r2SCAN run on MgHf4O9 in C2/m, no. 12 finished: formation energy = -3.61 eV atom⁻¹
PBEsol run on Sc7Ge2Te2 in Imm2, no. 44 finished: calculated band gap Eg = 0.00 eV
r2SCAN+D4 run on Bi3AsS3 in R3m, no. 160 finished: net magnetization = 0.00 μB per atom
r2SCAN run on Ta6Si5 in Ibam, no. 72 finished: electron-phonon resistivity at 300 K along the direction of highest conductivity = 69.05 μΩ cm
PBEsol run on Nb3Pd in Cmmm, no. 65, (112) surface plane finished: surface energy per unit area = 2.31 J m⁻²
Boltzmann equation in r2SCAN+U, with Ni's mass set to 6.9 run on inverse spinel nickel ferrite in Imma, no. 74, temperature: 300, mass of: Ni, mass: 6.9 finished: mean phonon Γ/ω at 300 K (r2SCAN+U BTE, atomic mass of one species altered) = 1.17 %, interband tunnelling share of the lattice thermal conductivity at 300 K (Boltzmann equation, r²SCAN+U, modified mass for one element) = 1.17 %, four-phonon scattering fraction for heat-carrying phonons at 300 K (BTE, r2SCAN+U, one element's mass changed) = 3.4 %, phonon mean free path at 50% cumulative lattice thermal conductivity at 300 K (BTE, r2SCAN+U, one element's mass changed) = 209.4 nm
strained cells' levels (r2SCAN, without spin-orbit coupling) run on La4Bi2O9 in P1, no. 1 finished: electron deformation potential = 1.5 eV
HSE06 run on CrTaO4 in I41md (remark: with a line 73% as strong at 191 cm⁻¹) finished: dominant Raman peak frequency from the HSE06 hybrid functional = 659 cm⁻¹
r2SCAN+rVV10 run on SrPb2SnTe4 in R-3m, no. 166 finished: mean atomic volume = 34.4 Å^3/atom
r2SCAN run on Gd2ZrO5 in P2_1/c, no. 14 finished: calculated minimum direct band gap = 4.28 eV
r2SCAN run on Lu2NS in P6_3/mmc, no. 194 finished: mean atomic volume = 16.2 Å^3/atom
r2SCAN+rVV10 run on Pd3Pb2Sb in Cmc21, (010) surface (remark: perhaps lowered by a distortion) finished: surface energy per unit area = 0.99 J m⁻²
r2SCAN run on HgMn2Te4 in Fd-3m finished: energy width of the hyperbolic regime = 0.00 eV, C*ab = 7, CIE L* = 66, CIELAB a* = -7, b* = 2, lowest of the three principal plasma energies = 2.43 eV
r2SCAN with independent particles and HSE06's gap, at long wavelengths run on Y2Hf2O5S2 in I4/mmm, no. 139 finished: zero-frequency birefringence at the independent-particle level = 0.000, n(0) (IPA) = 2.18
HSE06 run on TiSn4O10 in P-42_1m, no. 113 finished: formation energy = -1.97 eV atom⁻¹
Boltzmann equation in the hybrid HSE06 run on CaMnSi in P4/nmm, no. 129 finished: wave-like tunneling fraction of κL at 300 K from the Boltzmann transport equation with HSE06 = 1.42 %, mean fractional phonon linewidth ⟨Γ/ω⟩ at T = 300 K from HSE06 = 1.0 %